First-principles data

* ferroelectric orthorhombic HfO2, native O interstitial next to a native O interstitial, charge +1, spin 1/2, about C1 symmetry, nucleus: O with 1 O at 1.32 Å and 2 Hf at 2.15 to 2.18 Å, part of the defect and with the most spin: PBEsol on HSE06 geometries (remark: this charge is never the stable one; the electron may be partly the host's own; the sign means little, as η is near 1) nuclear quadrupole coupling constant of ¹⁷O 10.5 MHz
* rutile GeO2 (P4_2/mnm), substitutional Fe impurity at the Ge site, charge 0, spin 1, about D2h symmetry, nucleus: O with 3 Ge at 1.87 to 1.91 Å, 3.35 Å from the atom with the most spin, mean of 4 alike: r2SCAN on HSE06 geometries nuclear quadrupole coupling constant of ¹⁷O 7.89 MHz, atomic spin population (Voronoi partitioning) 0.001 electrons
* monoclinic ZrO2 (P2_1/c), substitutional Al impurity at the Zr site next to a substitutional Cl impurity at the O site, charge +1, spin 1/2, on the O site with 3 Zr at a mean 2.09 Å, about C1 symmetry, nucleus: O with 3 Zr at 2.06 to 2.17 Å, 2.65 Å from the atom with the most spin: DFT-HSE06 (remark: this charge is never the stable one; the sign means little, as η is near 1) nuclear quadrupole coupling constant of ¹⁷O -0.65 MHz, quadrupole asymmetry parameter 0.97
* θ-Al2O3, substitutional Hf impurity at the Al site next to a vacancy on the Al sublattice, charge 0, spin 1, on the Al site with 4 O at a mean 1.77 Å and the Al site with 4 O at a mean 1.77 Å, about Cs symmetry, nucleus: O with 3 Al at 1.76 to 1.88 Å, 2.67 Å from the atom with the most spin, mean of 2 alike: r2SCAN on HSE06 geometries (remark: the ground state is unsure) nuclear quadrupole coupling constant of ¹⁷O 2.46 MHz, atomic spin population (Voronoi partitioning) 0.032 electrons